Formula; Symmetry; Case; Method; Remark; Result
amorphous InGaZnO4 with a low mass density of 4.75 g cm⁻³; -; "O atom (bonded to 2 In and 1 Ga; 3.39 Å from the defect) at an O vacancy holding one H (charge -1; as H on metal; the missing O was bonded to 1 In, 1 Ga and 1 Zn; nearest metals Zn at 1.6 Å, Ga at 2.0 Å, In at 2.5 Å, Ga at 3.2 Å and Zn at 3.7 Å)"; r²SCAN; "such values missed their lab check; a learned potential made the glass; metals trap two of the electrons, and in HSE06 such forms are almost never as stable as charge +1"; "¹⁷O NMR quadrupolar coupling parameter C_Q 5.64 MHz; EFG asymmetry parameter η 0.60"
aluminum nitride (AlN); -; Er-on-Al substitution (Er_Al); DD-RSH-CAM; -; "dNN(Er–N) at q = +1 2.13 Å; magnitude of the Er displacement from its lattice site for defect charge +1 0.15 Å; dNN(Er–N) at q = 0 2.15 Å; magnitude of the Er displacement from its lattice site for defect charge 0 0.06 Å"
zinc-blende AlAs; F-43m; interstitial B, charge +1; HSE; from a small supercell, whose images affect the defect strongly; "d(B–As) to the closest As atom 1.84 Å; k_stretch(B–As) for the nearest As 24.6 eV/Å²; d(B–Al) to the closest Al atom 2.03 Å; k_stretch(B–Al) for the nearest Al 13.7 eV/Å²; distance from B to each of its 2nd to 4th closest Al neighbours 3.12 Å; k_stretch(B–Al) for the 2nd–4th closest Al atoms to B 0.6 eV/Å²"
hafnium zirconium oxide (HfZrO4); Pc; Al–vacancy complex (Al_Zr–V_O), polar orthorhombic phase, Hf and Zr in alternate (001) planes, charge +1, on the O site with 2 Zr at 2.04 to 2.16 Å and 1 Hf at 2.13 Å, atom: Hf with 6 O at 2.01 to 2.15 Å, 2.3 Å from the defect; HSE06 ΔSCF on r2SCAN geometries; "such values missed their lab check, which had only other elements; the frozen core may make Hf's shifts 10 to 20% too large"; Hf 4f core-level shift relative to the perfect crystal 0.28 eV
Si(110) covered by a monolayer of hydrogen (one atom bound to each uppermost Si); -; reaction Si-H* + MoO2Cl2 → Si-MoO2Cl* + HCl, 1.25 nm² surface unit cell, gas-phase pressure of 10 Pa; transition-state theory on optB88-vdW//r2SCAN+rVV10; "r2SCAN+rVV10 missed its lab check on sticking probabilities; a higher saddle may lie on the way; a spin crossing wasn't calculated; from a constrained structure, not a true saddle; with estimated vibrations"; "Arrhenius activation energy of the reaction from the adsorbed state at 250 °C 0.98 eV; log10[k(250 °C)/s⁻¹] for the adsorbed precursor state reacting 2.4; lg of the reactive collision probability at the surface at 250 °C -10.6"
rutile SnO2; P42/mnm; Ga-on-Sn substitution (Ga_Sn), charge 0, spin 1/2, about C2v symmetry, nucleus: Sn with 6 O at 2.05 to 2.09 Å, 4.75 Å from the atom with the most spin; HSE; the isotropic part lacks core polarization; "smallest-magnitude ¹¹⁹Sn A-tensor principal component 11.3 MHz; ¹¹⁹Sn hyperfine A-tensor eigenvalue with the second-largest absolute value 11.3 MHz; largest-magnitude principal value of the ¹¹⁹Sn hyperfine tensor 12.6 MHz"
polar orthorhombic (Pca21) Hf0.5Zr0.5O2 with Sc on 12.5% of the cation sites and compensating vacancies on 3.12% of the O sites; -; stress-free, one Hf14Zr14Sc4O62 SQS, homogeneous ferroelectric reversal, oxygen shifting across the cation planes via the Pbcm phase; r²SCAN; "the same calculation in r2SCAN+rVV10 missed its lab check; real films switch at far lower fields"; "intrinsic coercive field from the maximum slope of the switching path, forward 19.6 MV/cm; Ec,int from the path's maximum slope, backward direction 20.6 MV/cm"
HfSiTe; P4/nmm; crystal structure from r2SCAN; r2SCAN + Boltzmann transport with a constant mean free path; "not checked against measurements; without dispersion, so weakly bound layers or chains may lie too far apart"; "orbital MR (B ⊥ I, Bλ = 100 T nm, three-axis average) 3.1 %; orbital MR (B ⊥ I, Bλ = 1000 T nm, three-axis average) 93 %; orbital Δρ/ρ (B ∥ I, three-axis average, Bℓ = 100 T nm) 2.8 %; orbital Δρ/ρ (B ∥ I, three-axis average, Bℓ = 1000 T nm) 60 %"
Ni5Al3 intermetallic; Cmmm; Al_Ni-V_Ni pair, cell chosen so that a < b; RPBE; "the same calculation in r2SCAN missed its lab check on diffusion in compounds; a lower path may exist"; "migration barrier along the a axis 1.98 eV; sum of defect formation energy and migration barrier along a, stoichiometric crystal at 300 °C 3.28 eV; migration barrier along the a axis relative to the lowest metastable state on the path 1.86 eV; activation energy for migration along [010] 1.98 eV; activation energy for diffusion along b (formation + migration), stoichiometric crystal at 300 °C 3.28 eV; b-direction migration barrier Em (reference: lowest metastable intermediate on the path) 1.86 eV"
TiB2; P6/mmm; H migration by the interstitial mechanism, no tunneling, in the fastest direction, within the (001) plane; RPBE + harmonic transition-state theory on rescaled r2SCAN geometries and vibrations; not checked against measurements; "log10 of the diffusion coefficient in m²/s at 100 °C -13.9; log10 of the diffusion coefficient in m²/s at 400 °C -10.8; log10 of the diffusion coefficient in m²/s at 800 °C -9.3; activation energy for diffusion from the Arrhenius slope at 400 °C 0.52 eV; log10 of the diffusion pre-exponential factor D0 (m²/s) at 400 °C -6.9"
titanium silicide (Ti5Si3); P63/mcm; Pt solute, rich conditions defined by equilibrium with the elemental solids or by vacancy formation energies falling to zero, other intermetallic or compound phases disregarded; PBEsol on r2SCAN geometries; "the same calculation in r2SCAN missed its lab check; a lower electronic state may exist; this route is in doubt"; "Ti-rich equilibrium activation enthalpy of diffusion via V_Ti, with its most stable site as the zero of energy 7.20 eV; Si-rich equilibrium activation enthalpy of diffusion via V_Ti, with its most stable site as the zero of energy 3.95 eV"
amorphous In-Zn oxide (In:Zn = 5:1); -; "In atom (neighbours O at 2.06, 2.07, 2.13 and 2.16 Å; H at 1.83 Å; nearest metal Zn at 3.04 Å; 1.83 Å from the defect) at an O vacancy holding two H (charge 0; as two H on metals; the missing O was bonded to 3 In; nearest metals In at 2.0 Å, In at 2.1 Å, In at 2.3 Å, In at 2.8 Å and In at 3.3 Å)"; r2SCAN ΔSCF; "not checked against measurements; a learned potential made the glass"; In 3d core-level shift (CLS) from the mean In binding energy in the pristine film 0.00 eV
monoclinic ZrO2; -; interstitial Zr (Zr_i), charge -1, spin 1/2, about C1 symmetry, nucleus: Zr with 7 O at 2.04 to 2.29 Å, 3.37 Å from the atom with the most spin; DD-PBE0 on HSE06 geometries; not checked against measurements; ⁹¹Zr nuclear quadrupole coupling constant (NQCC) -28.3 MHz
Ta(HCl)(NH)* → Ta(NH)* + HCl* on TaN(10-11) (ε phase, N-term.); -; -; r2SCAN+rVV10//rev-vdW-DF2; "the same calculation in rev-vdW-DF2 missed its lab check; a lower path, on which other bonds change too, may exist; a reactant or product has no intact minimum; further bonds break past the saddle"; activation energy (Ea) relative to the adsorbed reactant state 0.63 eV
OH-terminated amorphous SiO2 (4.1 OH nm⁻²); -; inhibitor layer of (tert-butyl)(dimethylamino)dimethylsilane (bound by SiMe2(tBu)(NMe2) + H* → SiC6H15* + C2H7N), 0.7 molecules per nm² in a 1.45 nm² surface cell; r2SCAN+rVV10; "one patch of a glass that a learned potential made; the slab has a lower form"; "van der Waals surface coverage 0.31; diameter of the largest gap in the layer 8.5 Å; average elevation of the molecules' outermost atoms above the surface 3.6 Å"
*CH3C(CH)CH3 → *CH3C(C)CH3 + *H over Ru(10-15); -; -; harmonic transition-state theory on optB88-vdW//rev-vdW-DF2; the same calculation in rev-vdW-DF2 missed its lab check on barriers; "base-10 logarithm of the forward reaction rate constant in s⁻¹ at 200 °C 10.7; base-10 logarithm of the forward reaction rate constant in s⁻¹ at 300 °C 11.1; base-10 logarithm of the forward reaction rate constant in s⁻¹ at 400 °C 11.4; log10 of the reverse reaction rate per site in s⁻¹ at unit coverages and 300 °C 6.5"
gaseous AlMe2(OAc); -; name: (acetato)dimethylaluminium; PBE0-D3(BJ)//ωB97X-D3(BJ); "not checked against measurements; the ion is at best metastable"; "EA_ad -0.23 eV; E(neutral) − E(anion) at the anion's equilibrium geometry 1.28 eV"
an isolated pair of neutral Ca and Rh atoms; -; lowest electronic state found, spin-unrestricted; scalar-relativistic r2SCAN; -; number of unpaired electrons (nα − nβ) at r = 2 Å 1
a-InGaO (In:Ga = 1:5); -; O atom (bonded to 1 In and 2 Ga at 1.85 to 2.12 Å), melt-quench model no. 1, without defects; HSE06 on r2SCAN geometries; "such values missed their lab check; a learned potential made the glass"; ¹⁷O NMR quadrupolar coupling parameter C_Q 6.49 MHz
surface-fluorinated monoclinic HfO2(-111) (F coverage: 18.3 atoms/nm²); -; "ligand transfer F* + AlCl(CH3)2 → CH3* + AlFCl(CH3), which hands CH3 to a top Hf atom (originally bonded to 5 F and 3 O; already with 2 CH3 in place of as many F), A = 1.31 nm² per surface cell"; ωB97M-V//r2SCAN+rVV10; "not checked against measurements; a surface atom is also pulled from its site; the starting surface has a lower form; the surface is metastable, as it has a lower form"; "E_rxn, isolated reactants to isolated products 1.17 eV; reaction energy to the adsorbed products, referenced to the separated reactants, excluding desorption -1.07 eV; E_des of the gaseous product 2.24 eV"
bixbyite In2O3; Ia-3; N–vacancy complex (N_O–V_O), energetically preferred configuration in each charge state; HSE; not checked against measurements; "formation energy relative to the unstrained crystal at -1.5% hydrostatic volume strain, charge +1, Fermi energy at the valence band edge 65 meV; formation energy relative to the unstrained crystal at +1.5% hydrostatic volume strain, charge +1, Fermi energy at the valence band edge -70 meV; change in defect formation energy at -2% biaxial strain in the (001) plane, most favorable orientation, charge state +1, Fermi level at the VBM 52 meV; change in defect formation energy at +2% biaxial strain in the (001) plane, most favorable orientation, charge state +1, Fermi level at the VBM -139 meV; formation energy at -1% strain under [110] uniaxial stress relative to the unstrained crystal, charge state +1, energetically most favourable orientation, Fermi level at the valence band maximum 0 meV; formation energy at +1% strain under [110] uniaxial stress relative to the unstrained crystal, charge state +1, energetically most favourable orientation, Fermi level at the valence band maximum -39 meV"
zinc-blende GeSi; F-43m; Au on Ge's site, ordered model, charge -1; HSE06 (partly with r2SCAN force constants) + T-matrix; "not checked against measurements; rough, as its electronic state depends on the k-points; the real, disordered material conducts heat much less well; the force constants are rough"; phonon frequency at the scattering resonance 1.7 THz
gas-phase reaction In(Me-amd)3 + H2O → In(OH)(Me-amd)2 + HMe-amd; -; Me-amd: N,N'-dimethylacetamidinato; PBE0-D3(BJ); not checked against measurements; "reaction enthalpy at 298 K 34.5 kJ/mol; reaction entropy at 298 K and 1 bar 39 J/(mol K)"
TiSi2(001) (Strukturbericht C54, clean surface); -; "surface Ti atom (bonded to 4 Si, and to O of the adsorbate; 0.2 Å above the adsorbate-free surface's top heavy atom) beside reacted O3 (split into 3 × O (on Si and Ti)), at a coverage of 0.64/nm²"; PBEsol ΔSCF on r2SCAN+rVV10 geometries; "its lab check passed, but had no case like this; the thin slab distorts; the surface is metastable, as it has a lower form; its calibration, in a metal, may not carry over; other products may be lower"; EB(Ti 2p3/2) (EF = 0, calibrated to one experimental line) 454.42 eV
CCHCHCCCO_ads on rhodium (211); -; -; rev-vdW-DF2; -; "minimum bond length from adsorbed-species carbon to surface rhodium 1.95 Å; minimum bond length from adsorbed-species oxygen to surface rhodium 2.17 Å; longest C-C bond length in the adsorbate 1.46 Å; largest C-H bond length inside the adsorbate 1.10 Å; adsorbate C–O bond length 1.26 Å"
Σ5 (310)[001] symmetric tilt coincidence-site-lattice boundary in CsCl-type NiAl with Cl occupying the Ni site; -; substituted for the most compressed Ni atom, one solute atom per 0.78 nm² of grain boundary; r²SCAN; "not checked against measurements; the solute relaxes over 1 Å off that site"; bulk-to-segregation-site energy difference for the solute, substitutional in bulk NiAl as reference (negative = exothermic segregation) -0.96 eV
clean W(110) surface; -; reacted BuSH (split into C4H9S (on W) and H (on W)), at a coverage of 0.88/nm²; r2SCAN on r2SCAN+rVV10 geometries; other products may be lower; work function after adsorption 3.89 eV
tetragonal HfO2:Sc,Ta (P42/nmc, 6.25% Sc and 6.25% Ta relative to all cations); -; relaxed lattice parameters and positions (zero stress), one Hf28Sc2Ta2O64 SQS, no configurational averaging; r2SCAN+rVV10; the cell is held, and may deform if free; effective polar phonon frequency ω_eff 152 cm^-1
a-InGaO (In:Ga = 1:1); -; "Ga atom (bonded to 5 O; 3.60 Å from the defect) at interstitial H (charge -1; as a hydroxyl; nearest metals Ga at 2.6 Å, In at 2.6 Å, In at 2.6 Å, In at 2.7 Å and In at 3.2 Å)"; r²SCAN; "such values missed their lab check; a learned potential made the glass; it may ionize in a larger cell; metals trap two of the electrons, and in HSE06 such forms are almost never as stable as charge +1"; "C_Q(⁷¹Ga) -20.9 MHz; EFG asymmetry parameter η 0.61"
CuAl2 intermetallic; I4/mcm; freestanding 0.99-nm-thick (110)-oriented thin film, atomic layers: 9, termination: Al on both faces, as-cut spacing to next Al layer: 1.35 Å, adsorbate: ordered N on top face, coverage: 4.9 atoms/nm², temperature: 300 K, transport direction: [001]; RPBE on rescaled r2SCAN geometries; not checked against measurements; "ballistic electrical conductance per unit width with a rigid -0.2 eV shift of the Fermi level 6.23 G₀/nm; ballistic electrical conductance per unit width with a rigid -0.1 eV shift of the Fermi level 7.10 G₀/nm; ballistic electrical conductance per unit width with a rigid +0.1 eV shift of the Fermi level 7.10 G₀/nm; ballistic electrical conductance per unit width with a rigid +0.2 eV shift of the Fermi level 7.15 G₀/nm"
the gas-phase dissociative ionization e⁻ + InH2(OH2) → InH2⁺ + H2O + 2 e⁻; -; -; PBE0-D3(BJ)//ωB97X-D3(BJ); not checked against measurements; 0 K thermochemical threshold energy 7.04 eV
pair of neutral Li and Nb atoms in vacuum; -; different orbitals for different spins, lowest state found; scalar-relativistic r2SCAN; -; "number of unpaired electrons (nα − nβ) at r = 0.8 Å 0.00; number of unpaired electrons (nα − nβ) at r = 0.9 Å 0.00; number of unpaired electrons (nα − nβ) at r = 1 Å 0.00; number of unpaired electrons (nα − nβ) at r = 1.1 Å 0.00; number of unpaired electrons (nα − nβ) at r = 1.2 Å 0.00; number of unpaired electrons (nα − nβ) at r = 1.3 Å 2"